{"formula": "Ga6Se5S", "sg": "#8", "xc": "rVV10", "effective mass of electrons [m0]": 0.08}
{"formula": "Sn3ZnPt4Ca2", "sg": "#115", "case": "neutral Ca vacancy, periodic cell with 30 atoms", "xc": "r2SCAN", "density of states within about 0.4 eV of the Fermi energy [states/eV per atom]": 0.489}
{"formula": "AlPd14Hf", "sg": "#123", "case": "neutral interstitial C, 32-atom supercell, elemental reference states", "xc": "HSE06", "remark": "doubtful: it includes the strain energy of another functional's geometry", "formation energy [eV]": 0.41}
{"formula": "Ni3PtSc4", "sg": "#166", "case": "(11-20) surface, 6.7 Å thick film", "xc": "r2SCAN", "E_vac − EF [eV]": 3.66}
{"formula": "RuUB4", "sg": "#65", "case": "(0 1 0) surface, 4.7 Å thick film", "xc": "r2SCAN", "density of states within about 0.2 eV of the Fermi energy [states/eV per atom]": 0.860}
{"formula": "B5P2AsSb2", "sg": "R3m", "xc": "PBEsol", "theoretical widest gap in the density of states around EF [eV]": 0.324, "theoretical electronic gap between occupied and empty levels [eV]": 0.324}
{"formula": "L10 NiPt", "sg": "P4/mmm", "case": "Ge substituting for Pt, 1 in 16", "xc": "vdW-DF-cx", "density of states within about 0.4 eV of the Fermi energy [states/eV per atom]": 1.525, "spin polarization around the Fermi energy [%]": -30.73, "total spin moment ms of the cell [Bohr magnetons]": 13.78, "highest spin magnetic moment among all atomic sites [Bohr magnetons]": 0.649}
{"formula": "Na2BiSbTe4", "sg": "P2/m", "case": "neutral Te vacancy (next to 2 Bi, 3 Na and 1 Sb), 32-atom cell, from the pure elements", "xc": "HSE06", "remark": "doubtful: it includes the strain energy of another functional's geometry", "formation energy [eV]": 1.94}